Simulation summary

| Compound | Space group | System | Functional | Result | observed |
|---|---|---|---|---|---|
| Cs₁₅AgPd₈I₁₆Cl₃₂ | Cm | - | HSEsol | net magnetic moment 0.00 μB per atom | - |
| Os-Pt-Ag compound OsPtAg | R3̄m | - | r2SCAN | net magnetic moment 0.00 μB per atom | - |
| rubidium calcium fluoride Rb₂CaF₄ | I4/mmm | - | HSE06 | theoretical band gap 8.06 eV | - |
| aluminum molybdenum rhenium nitride Al₈Mo₁₁ReN₂₄ | C2 | - | r2SCAN | shear modulus 201 GPa; Young's modulus 487 GPa | - |
| Cs2Cd6S7 | P42nm | (110) surface | r2SCAN+rVV10 | surface energy 0.46 J/m² | - |
| Mn₂Co₂GeSi | P2₁/m | - | r2SCAN | net magnetic moment 1.33 μB per atom | - |
| tungsten silicide W₂Si₃ | I4/mmm | (110) slab | r2SCAN | surface energy 1.84 J/m² | - |
| SbAsTe₃ | P31c | - | HSE06 | theoretical least direct gap 0.70 eV | - |
| Fe₂Ga(AsO₄)₃ | C2 | - | HSE06 | volume 15.1 Å³ per atom | - |
| Mn₂(TeO₃)₃ | P2₁2₁2₁ | - | r2SCAN | shear modulus 33 GPa; Young's modulus 85 GPa | - |
| Zr4CN | I41md | - | r2SCAN | elongation of the equilibrium shape 1.08; flatness of the equilibrium shape 1; share of the equilibrium shape on its main form of face 48 %; mean surface energy of the equilibrium shape 2.05 J/m²; formation energy of a 5 nm particle -0.770 eV per atom; sphericity of the equilibrium shape 0.94 | - |
| Lu₂VO₄(AsO₄) | I4̄m2 | - | r2SCAN+rVV10 | formation energy -2.96 eV per atom | - |
| calcium lanthanum hydride Ca₃LaH₉ | P3m1 | - | r2SCAN | density 2.67 g/cm³; energy above competing phases 22 meV/atom; cohesive energy 3.06 eV/atom | - |
| strontium iron tungsten oxide Sr₉Fe₅WO₂₁ | C2/m | neutral oxygen-site vacancy | r2SCAN+U | change of the net moment by a vacancy 2 μB | - |
| Sn₃SiO₅ | Cc | - | r2SCAN | bulk modulus 30 GPa | - |
| tetragonal LaOF | P4/nmm | (201) surface | r2SCAN | surface energy 0.79 J/m² | - |
| palladium tantalum molybdenum nitride Pd₂Ta₅Mo₂N₆ | P6₃/mmc | (0001) slab | RPBE | adsorption energy of H by RPBE -0.19 eV | - |
| cesium copper aluminum telluride CsCuAl₂Te₄ | Ima2 | - | r2SCAN+rVV10 | shear modulus 8 GPa; Young's modulus 20 GPa | - |
| sodium strontium carbide Na₂SrC₃ | I4/mmm | - | r2SCAN | theoretical least direct gap 0.84 eV | - |
| Ca23PdSn4O32 | P2/m | - | r2SCANh | theoretical band gap 1.47 eV | - |
| zincblende BeTe | - | - | HSE06 | formation energy -0.50 eV per atom | - |
| MgSnO3 | Pnma | - | HSE06 | theoretical band gap 4.07 eV | MgSnO3 (phase not stated): optical gap 3.38 eV (film, direct allowed, spray-deposited from 1:1 Mg:Sn solution, annealed at 500 C, Tauc plot) |
| barium copper telluride BaCu₂Te₂ | Pnma | - | r2SCAN | volume 25.9 Å³ per atom | - |
| Cr2B | Fddd | (115) surface | r2SCAN | surface energy 3.39 J/m² | - |